At the r2SCAN meta-GGA level, the (0001) surface of Cr$_{2}$K$_{2}$O$_{8}$Sr in #166 (terminated by K over 3 O, from the bulk band edges) shows an electron affinity of 2.16 eV.

At the HSE06 hybrid DFT level, the (10-1) surface of SrAgBiSe3 in P21/m (ending in Sr over Se, from the bulk band edges) shows an electron affinity of 2.30 eV.

At the HSE06 hybrid DFT level, the (100) surface of α-F$_{2}$HK in #140 (terminated by a half-occupied layer of KH over F, from the bulk band edges) shows an electron affinity of -0.45 eV.

According to r2SCAN meta-GGA, the (31$\bar{2}$) surface of NiS$_{8}$V$_{4}$ in #12 (terminated by S over S and 2 V, from the bulk band edges) has an electron affinity of 5.42 eV.

At the HSE06 hybrid DFT level, the (110) surface of tetrarooseveltite (AsBiO$_{4}$) (terminated by 2 O over BiAs, from the bulk band edges) shows an electron affinity of 3.68 eV.

At the HSE06 hybrid DFT level, the (110) surface of Cs$_{3}$H$_{5}$Mg in #140 (terminated by Cs$_{2}$H$_{2}$ over Cs, from the bulk band edges) shows an electron affinity of 0.51 eV.

At the r2SCAN meta-GGA level, the (001) surface of La$_{2}$N$_{2}$Se in #15 (terminated by N over La, from the bulk band edges) shows an electron affinity of 2.93 eV.

At the HSE06 hybrid DFT level, the (210) surface of Pr2TiO5 in Pnma (ending in 3 O over 2 O, from the bulk band edges) (remark: 4f levels left out) shows an electron affinity of 1.72 eV.